compound, symmetry, case, functional, result, measured
rutile stannic oxide, -, "Sn-site Pd, 12.5% Pd-doped", DFT-HSE06, a 4.723 Å; c-axis lattice parameter 3.179 Å; average bond length at the dopant site (6 nearest neighbors) 2.001 Å; ΔV/V (per-atom volumes) -1.653 %, -
monoclinic In₅N₃P₂, Cm, -, DFT-r2SCAN, a 6.527 Å; cell parameter along the b axis 3.769 Å; c-axis lattice parameter 15.82 Å, -
monoclinic Mo₄Ti₂Si₅, C2/c, "Si-site As (next to 6 Mo, 3 Si and 1 Ti), 1 of 20 replaced", DFT-r2SCAN, a 9.223 Å; cell parameter along the b axis 16.38 Å; c-axis lattice parameter 5.042 Å; average bond length at the dopant site (10 nearest neighbors) 2.683 Å; ΔV/V (per-atom volumes) 0.356 %, -
monoclinic Al₂Ga₃As₃Sb₂, C2, -, DFT-r2SCAN, a 5.867 Å; cell parameter along the b axis 29.27 Å; c-axis lattice parameter 4.147 Å, -
monoclinic CoRh₂LaB, P2/m, -, DFT-PBEsol, a 4.052 Å; cell parameter along the b axis 4.212 Å; c-axis lattice parameter 4.212 Å, -
monoclinic Al₆CuNi₃Pt₂, Cm, -, DFT-r2SCAN, a 12.51 Å; cell parameter along the b axis 4.162 Å; c-axis lattice parameter 7.253 Å, -
monoclinic In₃PAs₂, Pm, "In-site Fe (site 3 of 6), 16.7% Fe-doped", DFT-r2SCAN, a 7.282 Å; cell parameter along the b axis 4.217 Å; c-axis lattice parameter 10.29 Å; average bond length at the dopant site (4 nearest neighbors) 2.429 Å; ΔV/V (per-atom volumes) -4.334 %, -
hexagonal Co₆MnP₄, P6̄m2, "Co-site Ni (11-fold site), 5.56% Ni-doped", DFT-PBEsol, a 6.454 Å; c-axis lattice parameter 3.285 Å; average bond length at the dopant site (11 nearest neighbors) 2.443 Å; ΔV/V (per-atom volumes) 0.216 %, -
tetragonal Au₂YSi₂, I4/mmm, -, DFT-r2SCAN, a 4.258 Å; c-axis lattice parameter 10.15 Å, "a = 4.23, c = 10.18 Å (ThCr2Si2 type, X-ray powder diffraction)"
chalcopyrite silver indium diselenide, I4̄2d, "In-site Ir, 1 of 10 replaced", DFT-r2SCAN, a 6.159 Å; c-axis lattice parameter 11.66 Å; average bond length at the dopant site (4 nearest neighbors) 2.392 Å; ΔV/V (per-atom volumes) -1.552 %, -
orthorhombic SnHgBaS₄, Ama2, "Ba-site Cs, 1 of 4 replaced", DFT-r2SCAN, a 11.12 Å; cell parameter along the b axis 11.05 Å; c-axis lattice parameter 6.720 Å; average bond length at the dopant site (8 nearest neighbors) 3.505 Å; ΔV/V (per-atom volumes) 3.060 %, -
tetragonal InAu₁₂Mg₃, P4/mmm, "Au-site Li (site 4 of 5), 1 of 24 replaced", DFT-r2SCAN, a 4.072 Å; c-axis lattice parameter 16.89 Å; average bond length at the dopant site (12 nearest neighbors) 2.882 Å; ΔV/V (per-atom volumes) -0.481 %, -
SrSi2-type barium disilicide, -, "Ba-site Lu, 1 of 8 replaced", DFT-PBEsol, a 6.597 Å; average bond length at the dopant site (8 nearest neighbors) 3.163 Å; ΔV/V (per-atom volumes) -2.966 %, -
tetragonal ZnPd₄Mn₃, I4/mmm, -, DFT-r2SCAN, a 4.088 Å; c-axis lattice parameter 14.01 Å, -
hexagonal Zr₄C₂TeSe, P6̄m2, "Zr-site Ti (site 1 of 2), 1 of 16 replaced", DFT-r2SCAN, a 3.509 Å; c-axis lattice parameter 12.89 Å; average bond length at the dopant site (3 nearest neighbors) 2.244 Å; ΔV/V (per-atom volumes) -1.000 %, -
trigonal V₂W₂S₅Te₃, P3m1, "W-site Sb (next to 6 Te), 1 of 6 replaced", r2SCAN+D3(BJ), a 3.309 Å; c-axis lattice parameter 26.25 Å; average bond length at the dopant site (6 nearest neighbors) 2.935 Å; ΔV/V (per-atom volumes) 1.722 %, -